Formula  Case  Functional  Remark  Cl(adsorbate)-O(surface) bond distance [Å]  Cl(adsorbate)-Zn(surface) bond distance [Å]  Height along the surface normal, measured from the adsorbate-free slab's topmost heavy atom [Å]
pristine surface of amorphous InGaZnO4  Cl atom (bonded to O and Zn of the surface) of reacted Cl2 (split into Cl (on Zn) and Cl (on O and Zn)), adsorbed at an areal density of 0.86/nm²  r2SCAN+rVV10  one small patch, and a learned potential made the glass; other products may be lower  1.69  2.46  -1.0